half-monolayer (2×1) phase of O in triply coordinated sites on Mo(110), surface Mo atom (bonded to O and 10 Mo, and to F and N of the adsorbate; 1.1 Å below the adsorbate-free surface's top heavy atom) beside reacted NF3 (split into N (on Mo) and 3 × F (on Mo)), at a coverage of 0.89/nm² / r2SCAN+rVV10 (remark: other products may be lower) / Mo-O bond distance: 2.05 angstrom / lower end of the Mo–Mo bond-length range: 2.52 angstrom / maximum Mo–Mo bond length: 3.29 angstrom / molybdenum–fluorine bond distance to the adsorbate: 2.08 angstrom / molybdenum–nitrogen bond distance to the adsorbate: 2.44 angstrom